DFT results

According to DFT (PBEsol), orthorhombic Co$_2$Sc$_2$Si(100) surface (Immm) (3.8-Å-thick slab) has a density of states within about 0.2 eV of the Fermi level of 0.880 states/eV per atom.

At the DFT (PBEsol) level, the (110) surface of CoCr2Se4 (C2/m) (6.8 Å film) (remark: doubtful) shows a density of states within about 0.2 eV of the Fermi level of 0.653 states/eV per atom, a spin polarisation near the Fermi level of 49.18 % and a largest spin moment on one atom of 2.636 μB.

At the BLYP level, hexagonal Mo$_2$CrCN$_2$(11$\bar{2}$0) surface (P$\bar{6}$m2) (4.2-Å-thick slab) shows a density of states within about 0.2 eV of the Fermi level of 0.694 states/eV per atom.

At the vdW-DF2 level, a slab model of the (110) surface of Ag$_8$Au (~12 Å thick ({100} of the parent cubic lattice), outermost Ag replaced by Cd) shows a density of states within about 0.2 eV of the Fermi level of 0.305 states/eV per atom.

At the HSE06 hybrid DFT level, hexagonal Mn$_6$Ge$_2$P (P$\bar{6}$2m) shows a density of states within about 0.2 eV of the Fermi level of 0.402 states/eV per atom, a spin polarisation near the Fermi level of -10.18 % and a largest spin moment on one atom of 3.689 μB.

At the HSE06 hybrid DFT level, rhombohedral Sn$_3$Cu$_2$(0001) surface (R$\bar{3}$c) (10.5-Å-thick slab) shows a density of states within about 0.2 eV of the Fermi level of 0.391 states/eV per atom.

According to DFT (PBEsol), orthorhombic CuPSe(001) surface (Pnma) (5.4-Å-thick slab) (remark: doubtful) has a density of states within about 0.2 eV of the Fermi level of 0.310 states/eV per atom.

According to DFT (PBEsol), cubic InZnNiPd (F$\bar{4}$3m) has a density of states within about 0.2 eV of the Fermi level of 0.467 states/eV per atom and a mean Fermi velocity of 7.420 10⁵ m/s.

According to r2SCAN meta-GGA, Mg5Sb (Cmmm) has a density of states within about 0.2 eV of the Fermi level of 0.378 states/eV per atom.

According to r2SCAN+SOC, hexagonal Ta$_3$AsP$_2$ (P$\bar{6}$m2) has a density of states within about 0.2 eV of the Fermi level of 0.137 states/eV per atom.

According to HSE06 hybrid DFT, monoclinic Cu$_7$Rh$_3$(110) surface (C2/m) (7.0-Å-thick slab) has a density of states within about 0.2 eV of the Fermi level of 0.480 states/eV per atom.

According to DFT-LDA, the (100) surface of ZrTiGeSi3 (C2) (4.3 Å film) (remark: doubtful) has a density of states within about 0.2 eV of the Fermi level of 0.485 states/eV per atom.

At the DFT (PBEsol) level, orthorhombic CeYbSe$_3$(110) surface (Cmcm) (15.2-Å-thick slab) (remark: doubtful) shows a density of states within about 0.2 eV of the Fermi level of 4.459 states/eV per atom.

At the N12 level, hexagonal AlInSc(11$\bar{2}$0) surface (P$\bar{6}$m2) (9.3-Å-thick slab) (remark: doubtful) shows a density of states within about 0.2 eV of the Fermi level of 0.642 states/eV per atom.

At the r2SCAN+rVV10 level, rhombohedral RhCoLa$_2$O$_6$ (R$\bar{3}$) (remark: doubtful: the run may have ended in a false, metastable or unconverged electronic or spin state) shows a density of states within about 0.2 eV of the Fermi level of 0.519 states/eV per atom and a spin polarisation near the Fermi level of -96.27 %.

According to DFT (PBEsol), a slab model of the (110) surface of MoWGe$_4$ (roughly 9 Å in thickness, outermost Mo sites occupied by Ti) has a density of states within about 0.2 eV of the Fermi level of 0.769 states/eV per atom.

At the HSE06 hybrid DFT level, tetragonal Ag$_8$Rh(100) surface (I4/mmm) (8.5-Å-thick slab) (remark: doubtful) shows a density of states within about 0.2 eV of the Fermi level of 0.222 states/eV per atom.

According to r2SCAN+SOC, tetragonal Zn$_4$Cu$_4$Hf(100) surface (I4/mmm) (8.4-Å-thick slab) (remark: doubtful) has a density of states within about 0.2 eV of the Fermi level of 0.305 states/eV per atom.

At the HSE06 hybrid DFT level, hexagonal ZnIrLa(11$\bar{2}$0) surface (P$\bar{6}$m2) (8.6-Å-thick slab) shows a density of states within about 0.2 eV of the Fermi level of 0.388 states/eV per atom.

According to HSE06 hybrid DFT, tetragonal In$_4$CuAu(101) surface (P4/mmm) (7.4-Å-thick slab) (remark: doubtful) has a density of states within about 0.2 eV of the Fermi level of 0.420 states/eV per atom.

At the DFT-LDA level, cubic Cu$_2$P(111) surface (Fm$\bar{3}$m) (6.2-Å-thick slab) shows a density of states within about 0.2 eV of the Fermi level of 0.827 states/eV per atom.

According to r2SCAN meta-GGA, orthorhombic AlZr$_2$Si$_2$(100) surface (Immm) (5.8-Å-thick slab) has a density of states within about 0.2 eV of the Fermi level of 0.699 states/eV per atom.

According to r2SCAN meta-GGA, a slab model of the (110) surface of In$_2$MgSr$_3$ (≈9-Å-thick layer) has a density of states within about 0.2 eV of the Fermi level of 0.935 states/eV per atom.

According to r2SCAN+D3(BJ)+SOC, tetragonal InCu$_2$Sc$_2$(100) surface (P4/mbm) (7.1-Å-thick slab) (remark: doubtful) has a density of states within about 0.2 eV of the Fermi level of 0.921 states/eV per atom.